Simulation summary

Within r2SCAN on HSE06 geometries, La on Hf's site next to a vacancy of O in HfO2 [Pca21] (charge 0, spin 1/2, on the O site with 3 Hf at a mean 2.10 Å, about C1 symmetry, nucleus: Hf with 6 O at 2.03 to 2.21 Å, 3.57 Å from the atom with the most spin) (remark: the electron may be partly the host's own) is found to have a net spin on the atom (in its Voronoi cell) of 0.167 electrons.